Simulation summary

| formula | symmetry | system | theory | remark | result |
|---|---|---|---|---|---|
| NiSi2 | - | densely packed step exposing a triangular microfacet (step B) on the (111) facet, fluorite structure, unreconstructed, terrace ending in a whole Si-Ni-Si layer, one layer high, from the vicinal (331) surface with terraces 7.7 Å wide, second lowest-energy edge termination in PBEsol at midway chemical potentials, whose least coordinated atom is Ni with 4 neighbours, with 1 fewer Si atom per period than the crystal and its terraces would have | RPBE on rescaled PBEsol geometries | the same calculation in r2SCAN+rVV10 missed its lab check | E_step per period (μ halfway between the pure-element limits) 496 meV; step energy per unit length at chemical potentials midway between the pure-element limits 128.2 meV/Å; step energy per repeat unit under Ni-rich conditions (Δμ_Ni = 0 relative to elemental Ni) 262 meV; step energy per repeat unit under Si-rich conditions (Δμ_Si = 0 relative to elemental Si) 731 meV |
| CoSi2 | - | densely packed step exposing a triangular microfacet (step B) on the (111) facet, structure: fluorite (C1), reconstruction: none, terrace termination: full Si-Co-Si layer, step height: one layer, vicinal surface: (553), terrace width: 14.1 Å, edge termination: third lowest in PBEsol energy at mid-range μ, least coordinated atom: Co (CN 4), Si deficiency relative to bulk and terraces: 1 per period | r2SCAN+rVV10 on rescaled PBEsol geometries | this method missed its lab check; run without spin, though a magnetic state lies lower | E_step per period (μ halfway between the pure-element limits) 1546 meV; step energy per unit length at chemical potentials midway between the pure-element limits 412.0 meV/Å; step energy per repeat unit under Co-rich conditions (Δμ_Co = 0 relative to elemental Co) 1222 meV; step energy per repeat unit under Si-rich conditions (Δμ_Si = 0 relative to elemental Si) 1871 meV |
| Ru | No. 194 | open [1-100] step on the (0001) surface, average of the two alternating single-layer steps on the unreconstructed stepped (11-28) surface with 5.4 Å wide terraces | PBEsol | the same calculation in r2SCAN+rVV10 missed its lab check | E_step per period along the step 1244 meV; step energy per unit length 267.4 meV/Å |
| Cu | No. 225 | [001] step on the (110) surface, no reconstruction, monolayer-high, from the (650) vicinal surface with 13.9 Å wide terraces | LDA on rescaled PBEsol geometries | the same calculation in r2SCAN+rVV10 missed its lab check | E_step per period along the step 170 meV; step energy per unit length 48.2 meV/Å |
| WSi2 | - | [3-31] step on the (110) surface, C11b structure, unreconstructed, one layer high, from the vicinal (2 1 -3) surface with terraces 3.4 Å wide | r2SCAN+rVV10 on rescaled PBEsol geometries | this method missed its lab check | E_step per period along the step 1389 meV; step energy per unit length 177.1 meV/Å |
| Mo | Im-3m | step along [-111] on the (211) surface, unreconstructed, one layer high, from the vicinal (734) surface with terraces 15.5 Å wide | RPBE on rescaled PBEsol geometries | the same calculation in r2SCAN+rVV10 missed its lab check | E_step per period along the step 178 meV; step energy per unit length 64.8 meV/Å |
| RuAl | No. 221 | step along [011] on the Al-terminated (100) surface, one-layer steps separated by 6.3 Å terraces on vicinal (3 -1 1), unreconstructed and stoichiometric, minimum-energy edge termination in PBEsol with chemical potentials halfway between their limits, edge atom with fewest neighbors is Al with 6 | LDA on rescaled PBEsol geometries | the same calculation in r2SCAN+rVV10 missed its lab check | E_step per period along the step 1357 meV; step energy per unit length 324.0 meV/Å |
| Ir | No. 225 | A-type step on the (111) surface, no reconstruction, monolayer-high, from the (223) vicinal surface with 11.0 Å wide terraces | r2SCAN+rVV10 on rescaled PBEsol geometries | this method missed its lab check | E_step per period along the step 725 meV; step energy per unit length 266.5 meV/Å |